Calculated properties

crystal	space group	case	theory	remark	result
the aqueous cleavage of the Ga-O bond of Ga(OH)2(H2O)-OZn(OH)(H2O)2 (a cluster model of an oxide of In, Ga, Zn or Sn, such as IGZO or ITO) by HCl	-	3 further explicit waters, etchant at 1 mol/L, its parts already together, a path on which the metal first binds the new group	PBE0-D3(BJ)/SMD//B3LYP-D4	this method missed its lab check; the change with temperature is unreliable; the metal has fewer neighbors than in many solids, so may react far more easily than its film; the metal may hold too few waters; ωB97M-V's barriers on metals are below measured ones; forms with a further bridge, which can be much lower, were left out	log10 of the per-bond transition state theory rate in s⁻¹ at 80 °C with 1 M preformed etchant complex 6.0
monoclinic HfO2	P21/c	Mg on Hf's site next to a vacancy of O, on the O site with 3 Hf neighbours at a mean 2.08 Å, net spin 1 μB at charge +1 and 0 μB at charge 0	DFT (r2SCAN)	one charge is never the lowest (negative U)	mass-weighted atomic displacement between the relaxed +1 and 0 charge states 2.84 amu^½ Å; largest shift in atomic position between the relaxed +1 and 0 charge states 0.22 Å
alpha-aluminium oxide	#167	magnesium–yttrium defect pair (MgAl–YAl), most stable configuration of each charge state	HSEsol	the supercell may bias an open shell's anisotropy; not checked against measurements	algebraically smallest eigenvalue of Pij, the elastic dipole tensor, in the 0 charge state (positive if the crystal expands) 20.6 eV; intermediate eigenvalue of the elastic dipole tensor in charge state 0 (positive for lattice expansion) 27.3 eV; largest principal value of the elastic dipole tensor in charge state 0 (positive for lattice expansion) 33.5 eV
gaseous IrF3(OH)	-	name: trifluoro(hydroxo)iridium	binary-encounter-Bethe (BEB) theory on G0W0 levels//ωB97X-D3(BJ)	not checked against measurements	k_ion (Maxwellian electrons, kBT = 2 eV) 7e-17 m³/s; k_ion (Maxwellian electrons, kBT = 3 eV) 8.6e-16 m³/s; k_ion (Maxwellian electrons, kBT = 5 eV) 7.8e-15 m³/s; k_ion (Maxwellian electrons, kBT = 10 eV) 5.3e-14 m³/s
solid Os(C5H4Br)(C5H5) (C5H4Br has SMILES Brc1ccc[cH-]1)	-	molecular crystal, space group P21/m, 2 formula units per primitive cell, hypothetical packing copied from the Ru analogue	r2SCAN-D4//rev-vdW-DF2	the same calculation in rev-vdW-DF2 missed its lab check on differences between like compounds; melting and decomposition are ignored; this method overstates metal-organics' vapor pressures, on average over tenfold	vapour pressure at 25 °C expressed as log₁₀(p/Pa) 0.7; vapour pressure at 50 °C expressed as log₁₀(p/Pa) 1.9; vapour pressure at 100 °C expressed as log₁₀(p/Pa) 3.7; vapour pressure at 150 °C expressed as log₁₀(p/Pa) 5.1; T_sub(P_vap = 1 Torr) 329 K
Si(100)-(2×1) with a monolayer of hydrogen (one H on every dimerized Si)	-	reaction Si-H* + GeBr4 → Si-GeBr3* + HBr (ligand exchange on a hydrogen-ended surface), periodic cell with a 1.18 nm² cross section	transition-state theory on RPBE//r2SCAN+rVV10	not checked against measurements	common logarithm of the reaction rate in s⁻¹ per open site under 1 Torr of reactant gas at 100 °C -30.7; common logarithm of the reaction rate in s⁻¹ per open site under 1 Torr of reactant gas at 200 °C -23.8; common logarithm of the reaction rate in s⁻¹ per open site under 1 Torr of reactant gas at 300 °C -19.4; common logarithm of the reaction rate in s⁻¹ per open site under 1 Torr of reactant gas at 400 °C -16.2
interstitial H2 molecule in amorphous In-Ga-Zn oxide (In:Ga:Zn = 3:1:1)	-	mean across sites adjacent to voids	HSE06 + transition-state theory with r2SCAN prefactors	a learned potential made the glass; not checked against measurements	log10 of the hop frequency (s⁻¹) of H2 over its lowest migration barrier at 100 °C, q = 0 -1.8; log10 of the hop frequency (s⁻¹) of H2 over its lowest migration barrier at 250 °C, q = 0 2.2; log10 of the hop frequency (s⁻¹) of H2 over its lowest migration barrier at 400 °C, q = 0 4.4
the aqueous cleavage of the Si-Si bond of SiF3-SiF3 (a cluster model of silicon) by water	-	3 further explicit waters, in pure water, associative path	B3LYP-D4/C-PCM	this method missed its lab check	free-energy increase ΔG at 25 °C between the two states identified by ωB97M-V as setting the barrier 45.3 kJ mol⁻¹
ZrSiO4	I41/amd	P on O's site, with the pure elements as reservoirs	hybrid DFT (HSE06)	not checked against measurements	formation energy ΔEf with the Fermi level at the center of the bandgap 8.31 eV; thermodynamically stable charge state at EF = E_VBM + Eg/2 1 e; formation energy at the VBM for charge state +5 -5.98 eV; formation energy at the VBM for charge state +3 -0.65 eV; formation energy at the VBM for charge state +1 5.08 eV; formation energy at the VBM for charge state 0 8.59 eV
N on O's site near the interface of amorphous Al2O3 on amorphous InGaZn4O7	-	6.4 Å into the amorphous InGaZn4O7 from interface 1, at a site bonded to 1 Ga + 1 In + 2 Zn	TASK	one site in one model; a metastable level in HSE06; the glass itself may hold the carrier; a nearby site is lower; a lower state of another sort isn't counted; includes a wider rearrangement of the stack; not converged with the cell's size; the same calculation in HSE06 missed its lab check	ε(+5/+4) − E_VBM, a-InGaZn4O7 0.92 eV; ε(+5/+3) − E_VBM, a-InGaZn4O7 0.20 eV
a-SiO2 with 4.1 F atoms/nm²	-	etch step (*O)2SiF2 + ClF3(g) → (*O)SiF3 + *OClF2 (ClF3 breaking the Si-O back bond), at the Si atom initially bonded to two F (1.56, 1.58 Å) and two O (1.60, 1.61 Å), 1.61 Å bond cleaved, 1.45 nm² surface cell	rev-vdW-DF2//r2SCAN+rVV10	not checked against measurements; one patch of a glass that a learned potential made; one site of one small amorphous model; other bonds change too; the surface is metastable, as it has a lower form	energy of reaction from isolated reactants to product at the most favorable site sampled -0.49 eV
beta-gallia	#12	fluorine–lithium defect pair (FO–LiGa), charge +2, spin 3/2, on the Ga site with 4 O at a mean 1.84 Å and the O site with 4 Ga at a mean 2.01 Å, about Cs symmetry, nucleus: Ga with 6 O at 1.93 to 2.06 Å, 4.4 Å from the atom with the most spin, mean of 2 alike	hybrid DFT (HSE06)	the ground state is unsure; the isotropic part lacks core polarization	isotropic hyperfine parameter a(⁶⁹Ga) -18.5 MHz; anisotropic part (A∥ − a_iso)/2 of the ⁶⁹Ga hyperfine interaction -0.19 MHz